HSE06 gives Ag4NiAu (P4/mmm) a calculated band gap of 0.00 eV. HISS gives BaSrMg4Ag6 (P6/mmm, No. 191) (+1.5% biaxial strain in the (10-10) plane) a calculated band gap of 0.00 eV. HSEsol predicts that Sn2TeS2 (C2/m, No. 12) has a calculated band gap of 0.00 eV. LDA gives wurtzite MgTe (P63mc) a calculated band gap of 2.23 eV. In the lab, it shows a band gap of 3.49 eV (β, wurtzite, direct). LDA gives MoGaOBr4 (C2, No. 5) a calculated band gap of 0.00 eV. r2SCAN gives HfTiC (Pmn21) a calculated band gap of 0.00 eV. r2SCAN gives tungsten triselenide (Pm-3m, No. 221) (+2.4% biaxial strain in the (001) plane, other dimensions held) a calculated band gap of 0.00 eV. r2SCAN gives AgTaCl6 (R-3, No. 148) (+1.5% biaxial strain in the (0001) plane, other dimensions held) a calculated band gap of 2.30 eV. HSE06 gives hexagonal Fe3Sn (+2.4% biaxial strain in the (0001) plane) a calculated band gap of 0.00 eV. N12-SX predicts that MgAg2SiSe4 (I-42m, No. 121) (+1.5% uniaxial strain along [001]) has a calculated band gap of 1.86 eV. LDA gives Ga2AlPSb2 (I-4m2, No. 119) a calculated band gap of 0.00 eV. DD-r²SCANH+SOC predicts that TaNbCo2Si2 (P-4m2, No. 115) (-0.75% biaxial strain in the (001) plane) (remark: doubtful: the step to a band edge, which was taken from another method's bands, may not hold here) has a calculated band gap of 1.37 eV. LDA gives Mg4Sn3GeSb8 (P1, No. 1) a calculated band gap of 0.23 eV. HISS predicts that TlCdFCl2 (P21/m, No. 11) has a calculated band gap of 5.09 eV. SCAN gives Ti4Pt4PbSi3 (I-42m, No. 121) (on the lattice of Ti4Pt4GeSi3) a calculated band gap of 1.16 eV. SCAN+rVV10 gives LiSi2P3 (Imm2, No. 44) (+2.25% shear strain between [001] and [100]) a calculated band gap of 0.34 eV. HSE06 predicts that MgCdSe2 (P-4m2, No. 115) has a calculated band gap of 2.33 eV. WC predicts that YPdP (P63/mmc, No. 194) (+2% biaxial strain in the (0001) plane) has a calculated band gap of 0.00 eV. evGW@r²SCAN predicts that ZnBi2TiO6 (R3, No. 146) has a calculated band gap of 4.53 eV. optPBE-vdW predicts that TiNbMoSi6 (P2, No. 3) has a calculated band gap of 0.00 eV. r2SCAN gives Mg2PdH4 (I4/mmm, No. 139) a calculated band gap of 0.00 eV. HSE06 predicts that Rb2Na2HfTe4 (C222, No. 21) has a calculated band gap of 2.80 eV. r2SCAN predicts that VRuO4 (Cmmm) (on the lattice of TaRuO4) has a calculated band gap of 0.00 eV. r²SCAN+rVV10 gives Sn2Ge2SSe3 (Pm) a calculated band gap of 0.91 eV.